r²SCAN run on Ca4Fe9O17 (space group C2, No. 5) finished: density = 4.45 g/cm³, energy above competing phases = 15 meV/atom, cohesive energy = 5.39 eV/atom, states at Fermi level = 0.18 per eV per atom
r2SCAN+rVV10 run on Ti2CS (10-11) (space group P63/mmc, No. 194) finished: surface energy = 2.35 J/m²
G₀W₀@r2SCAN run on CaSb2Te4 (space group R-3m, No. 166), start: r²SCAN finished: least direct gap by G0W0 from r2SCAN = 0.96 eV, excess of the least direct gap over the band gap by G0W0 from r2SCAN = 0.00 eV
r²SCAN run on Mg3CdZn12S16 (space group I-43m, No. 217) finished: calculated band gap = 2.76 eV
r²SCAN run on inverse spinel MgGa2O4 (001) (space group Imma, No. 74) finished: ionization potential = 8.09 eV
GGA-PBEsol run on PrNb2Ir2 (space group I4/mmm, No. 139) (remark: 4f moments left out) finished: net magnetic moment = 0.00 μB per atom
r²SCAN run on Mg2AuGa (space group Fm-3m) finished: volume = 17.9 Å³ per atom
HSE run on Zn16TaSi15O48 (space group P1) finished: calculated band gap = 1.43 eV